Calculated properties

| Crystal | Space group | System | Theory | Result |
|---|---|---|---|---|
| RuTeSe | P213 | temperature: 300, carriers: electrons, doping: 19 | r2SCAN | n-type power factor anisotropy at room temperature (AMSET, best-axis peak over worst-axis value at the same doping) 1.0; peak n-type ZT at room temperature with an assumed lattice thermal conductivity 0.41; conduction-band deformation potential 1.1 eV; electronic relative permittivity εel provided to AMSET 16.7 |
| TlAg6Cu6Al11S24 | C2 | temperature: 300, carriers: electrons, doping: 19 | r2SCAN | n-type power factor anisotropy at room temperature (AMSET, best-axis peak over worst-axis value at the same doping) 1.4; peak n-type ZT at room temperature with an assumed lattice thermal conductivity 0.07; conduction-band deformation potential 4.8 eV; electronic relative permittivity εel provided to AMSET 6.1; AMSET input static dielectric constant ε0 8.5 |